1. Ni5Ga4Al (P4/mmm), (110) surface, 6.1 Å film: HSE (remark: doubtful: it includes the strain energy of another functional's geometry) specific surface energy 1.36 J/m²
2. ordered PbSe₀.₃₇₅Te₀.₆₂₅ (P2/m): r²SCAN average distance from Te to its 6 nearest neighbors 3.237 angstrom
3. BaPbF₆(112̄0) slab (R3̄), film thickness 7.4 Å: HSE specific surface energy 0.13 J/m²
4. TiNbMo (P3m1), (11-20) surface, 6.7 Å film: PET-OMAD-S (machine-learned potential) specific surface energy 2.32 J/m²
5. Fe₃Co₇ (P6̄m2), Zn_Co defect (site 1 of 4), with 4.76% zinc: GGA-PBEsol DOS within ~0.4 eV of E_F 1.357 states/eV per atom, spin polarization near the Fermi level -12.89 %, total magnetization of the cell 47.94 μB, maximum atom-resolved spin moment 2.076 μB
6. InGa₂PAs₂ (Cm), Te_As defect (next to 3 Ga and 1 In), site fraction 1/12: r²SCAN (remark: doubtful) lattice parameter along the a axis 13.51 angstrom, cell length b 4.097 angstrom, c 5.778 angstrom
7. Rb₂LiRhH₆ (P3̄m1), neutral V_Li defect, calculated in a cell of 60 atoms: r²SCAN average outward displacement of the defect's nearest neighbors 0.168 angstrom, largest displacement of a host atom 0.169 angstrom
8. TaNb₃Mo(100) slab (P1̄), film thickness 10.3 Å: optB88-vdW DOS within ~0.2 eV of E_F 1.065 states/eV per atom
9. InGa3Se4 (P2/m), sheet, 1 layer: rVV10 conduction-band effective mass 0.15 mₑ
10. BaIrIn₂(112̄0) slab (R3m), film thickness 9.3 Å: r²SCAN mean distance to the closest neighbouring atom 2.815 angstrom, z_max − z_min of the slab's atomic positions 7.708 angstrom, shortest interatomic distance 2.657 angstrom
11. MnCo₅Ga₆ (Immm), neutral Mn_Co defect (site 2 of 3), calculated in a cell of 24 atoms: GGA-PBEsol (remark: doubtful) DOS within ~0.4 eV of E_F 0.679 states/eV per atom, spin polarization near the Fermi level -31.95 %, total magnetization of the cell 3.445 μB, maximum atom-resolved spin moment 2.429 μB
12. HfSn₂PtSe₈ (Cm): PET-OMAD-S+D3(BJ) (machine-learned potential) lowest zone-center optical phonon frequency (negative if imaginary) 32.47 cm⁻¹
13. ordered InSe₀.₅S₀.₅(110) slab (Pmn2₁), film thickness 3.8 Å: HSE specific surface energy 0.24 J/m²
14. Zr6RuIn (R-3), (10-10) surface, 9.3 Å film: optB88-vdW (remark: doubtful: it includes the strain energy of another functional's geometry) specific surface energy 1.84 J/m²
15. Rb2As2SSe3 (P1), neutral S interstitial, 32-atom cell, from the pure elements: r²SCAN formation energy 0.36 eV
16. Sc4PtNi3 (R-3m): HSE calculated band gap 0.00 eV